Calculated properties

According to r2SCAN+rVV10, tricalcium diphosphide in C2/m has an average on-site force constant of Ca of 83 N/m and an average on-site force constant of P of 98 N/m. According to r2SCAN and r2SCAN+rVV10, RbAu3Se2 in P-3m1 has a static k value of 9.3. According to r2SCAN, Ba$_3$MgRu$_2$O$_9$ in P$\bar{3}$m1 has a F$_{vib}$(50 K) of 59 meV atom⁻¹, a F$_{vib}$(100 K) of 57 meV atom⁻¹, a F$_{vib}$(200 K) of 47 meV atom⁻¹, a F$_{vib}$(298 K) of 28 meV atom⁻¹, a F$_{vib}$(600 K) of -65 meV atom⁻¹ and a F$_{vib}$(1000 K) of -246 meV atom⁻¹. According to r2SCAN, CuNbN2 in R-3m has a theoretical lowest direct bandgap of 0.78 eV. At the r2SCAN+rVV10 level, SrCuSb in P63/mmc shows a √⟨u²⟩ per Cartesian component for Sr at 298 K of 0.097 angstrom, a √⟨u²⟩ per Cartesian component for Cu at 298 K of 0.106 angstrom and a √⟨u²⟩ per Cartesian component for Sb at 298 K of 0.088 angstrom. At the r2SCAN+rVV10 level, VSe$_3$ in P2$_1$/m shows an average phonon frequency of the V atoms of 233 1/cm and an average phonon frequency of the Se atoms of 147 1/cm. At the r2SCAN level, CsZnH$_3$ in P2$_1$/c shows an average on-site force constant of Cs of 23 N/m, an average on-site force constant of Zn of 164 N/m and an average on-site force constant of H of 65 N/m. At the HSE06 with spin–orbit coupling level, holes in In2GeS4 in C2/m shows a thermoelectric power (TEP) at 900 K with doping of 1e+18 per cubic centimetre of 660 μV K⁻¹, a thermoelectric power (TEP) at 900 K with doping of 1e+19 per cubic centimetre of 482 μV K⁻¹, a thermoelectric power (TEP) at 900 K with doping of 1e+20 per cubic centimetre of 287 μV K⁻¹ and a thermoelectric power (TEP) at 900 K with doping of 1e+21 per cubic centimetre of 114 μV K⁻¹. According to r2SCAN+rVV10, C$_6$H$_{11}$N$_9$O$_{10}$ in P2$_1$ has a closest H–O contact distance of 1.02 angstrom, a closest C–H contact distance of 1.08 angstrom, a closest O–N contact distance of 1.21 angstrom, a closest C–O contact distance of 1.23 angstrom, a closest C–N contact distance of 1.29 angstrom and a N–N nearest-neighbor distance of 1.35 angstrom. According to r2SCAN+U and HSE06, K$_5$V$_3$F$_{14}$ in Cccm has a wavenumber of the highest-lying longitudinal polar phonon of 615 1/cm. At the r2SCAN level, Sc$_4$SeS$_5$ in C2/m shows an average phonon frequency of the Sc atoms of 204 1/cm, an average phonon frequency of the Se atoms of 150 1/cm and an average phonon frequency of the S atoms of 230 1/cm. According to r2SCAN+rVV10, GaAl$_2$Sb$_3$ in Cc (at 300 K) has a κ$_{lat}$ (a axis) of 42 W/m-K, a κ$_L$,b of 40 W/m-K and a lattice thermal conductivity along the c axis of 40 W/m-K.